Task: estimate the r2SCAN+SOC result for Nb8Ni3Ru (C2/m, no. 12).
Answer: density of states within about 0.4 eV of the Fermi energy 0.951 states/eV per atom

Task: estimate the DFT (r2SCAN) result for Ag2CdSiSSe3 (Cm, no. 8) (under biaxial strain of +2% in the (001) plane).
Answer: mean atomic volume 25 Å³ per atom

Task: estimate the DFT (r2SCAN) result for LaAg2 (I4/mmm, no. 139).
Answer: lowest zone-center optical phonon frequency (negative if imaginary) 91.74 1/cm

Q: What does DFT (r2SCAN) give for Tl2AgIrCl6 (P-3m1, no. 164)?
A: The formation energy per atom is -0.9 eV per atom.